Simulation summary

W2MnFe in P4/mmm by WC → magnetic moment per atom 0.6 μB per atom
MnSe in I-4m2, -3.6% biaxial strain in the (110) plane, other dimensions held by WC → magnetic moment per atom 0.0 μB per atom
PtFeNi2 in Pmmm by LAK (remark: not the ground state) → magnetic moment per atom 0.0 μB per atom
MnTe in Fm-3m by GGA-PBEsol (remark: not the ground state) → magnetic moment per atom 2.1 μB per atom
MnAuFeO4 in Pnma by PBE+U → magnetic moment per atom 1.1 μB per atom
PdFe in Pm-3m by PW91 (remark: not the ground state) → magnetic moment per atom 1.7 μB per atom [observed: PdFe (disordered fcc, Fm-3m): saturation moment per atom = 1.5 μB (298 K, atomically disordered)]
Fe3NiB2 in Fmm2, +1.12% shear strain between [001] and [100] by GGA-PBEsol → magnetic moment per atom 1.0 μB per atom
Ge2Fe2O5 in P-3m1 by rev-vdW-DF2 → magnetic moment per atom 0.8 μB per atom